Simulation summary

MoO3-II (space group P21/m), S on O's site, site 2e at 0.6 0.25 0.18 | r2SCAN+rVV10 with HSE06 band edges | transition level above valence band (+4/+3): 1.47 eV | transition level below conduction band (+4/+3): 1.81 eV | transition level above valence band (0/-1): 2.75 eV | transition level below conduction band (0/-1): 0.54 eV
Ru1 V2 (space group I4/mmm), (103) slab, top layer Ru1 V2, then Ru1 V2 | DFT (r2SCAN) | outer atoms move out from slab middle (V): -0.01 Å | outer atoms move out from slab middle (Ru): -0.16 Å
ordered Hf$_{0.5}$Zr$_{0.5}$O$_2$ (space group Pc), La$_{\mathrm{Zr}}$–La$_{\mathrm{Hf}}$ center, chemically ordered alloy | PBE0 (remark: the host may rearrange around La_Hf–La_Zr(+2); the host may rearrange around La_Hf–La_Zr(+1)) | transition level above valence band (+2/+1): 0.90 eV
filled skutterudite ThRu$_4$P$_{12}$, (110) slab, top layer half a layer of P, then P and, on the other side, top layer half a layer of P, then Ru$_2$P$_2$ | DFT (r2SCAN) | mean surface energy: 1.77 J/m² | mean tensile surface stress averaged over directions: 0.2 N/m
Zn8TeSe7 (space group F-43m), N on Te's site | r2SCAN with HSE06 band edges | transition level above valence band (0/-1): 0.10 eV | transition level below conduction band (0/-1): 2.02 eV
Sr6Al7O16F (space group I-42d), Li on Sr's site, site 8d at 0.64 0.25 0.12 | r2SCAN with HSE06 band edges (remark: further charges may be stable) | transition level above valence band (0/-1): 2.12 eV | transition level below conduction band (0/-1): 3.14 eV
Ge2 Ti1 (space group P6$_2$22), Ge and Ti on each other's sites, charge: 0 | DFT (r2SCAN) | energy to exchange two nearby atoms: 3.11 eV
SrGeO3 (space group Pm-3m), (100) surface, ending in half a plane of SrO over GeO2, from the bulk band edges | hybrid DFT (HSE06) | electron affinity: 4.1 eV
Al3 Cs2 F12 Li1 (space group R-3m), Al$_{\mathrm{Li}}$ | DD-RSH-CAM (remark: further charges may be stable) | transition level above valence band (+2/0): 11.25 eV | transition level below conduction band (+2/0): 2.78 eV
alpha-ZnP$_2$ (space group P4$_3$2$_1$2), Ge$_{\mathrm{P}}$, Wyckoff position 8b at (0.18, 0.7, 0.44) | r2SCAN with HSE06 band edges | zero phonon line (electron capture at charge 0): 1.28 eV | relaxation energy (electron capture at charge 0): 0.17 eV | mean phonon energy (electron capture at charge 0): 28 meV | lower bound on the Huang Rhys factor (electron capture at charge 0): 6.1 | classical barrier to nonradiative capture (electron capture at charge 0): 1.83 eV | emission peak if radiative (electron capture at charge 0): 1.11 eV
Ag1 F1 S1 Sr1 (space group P4/nmm), Cl$_{\mathrm{S}}$, in the growth environment that most promotes this defect | r2SCAN with HSE06 band edges (remark: further charges may be stable; The perfect crystal gains by a distortion that a defect or a carrier set off in another calculation, so it is probably unstable at 0 K, and these numbers are for the undistorted form) | formation energy with Fermi level in mid gap: 1.02 eV
Hf3 N4 (space group C2/m), V$_{\mathrm{N}}$, Wyck. 4i, x/a = 0.15, y/b = 0, z/c = 0.34 | r2SCAN with HSE06 band edges (remark: further charges may be stable) | transition level above valence band (+3/+2): 1.23 eV | transition level below conduction band (+3/+2): 0.66 eV
Al8Fe4Dy (space group I4/mmm, tetragonal), (101) slab, outermost layer Al, subsurface DyFe2Al2 | DFT (r2SCAN) | work function: 4.1 eV
Ag1 Sr1 Zn1 (space group Imm2), (101) slab, top layer half a layer of Ag, then Sr and, on the other side, top layer half a layer of Ag, then 2 Zn | DFT (r2SCAN) | mean surface energy: 0.82 J/m² | mean tensile surface stress averaged over directions: 0.0 N/m
rutile (TiO$_2$), V$_{\mathrm{Ti}}$–F$_{\mathrm{O}}$ center | hybrid DFT (HSE06) (remark: sensitive to the host's soft mode; F_O–v_Ti can rearrange into a lower defect) | metastable transition level above valence band (-1/-2): 1.34 eV | metastable transition level below conduction band (-1/-2): 2.04 eV | metastable transition level above valence band (-2/-3): 0.28 eV | metastable transition level below conduction band (-2/-3): 3.11 eV
ordered TiGe$_{1.5}$Si$_{0.5}$ (space group C222$_1$), neutral V$_{\mathrm{Ti}}$, Wyckoff position 4b (0, 0.25, 0.25), in the Ti-rich limit | DFT (r2SCAN) | formation energy: 3.4 eV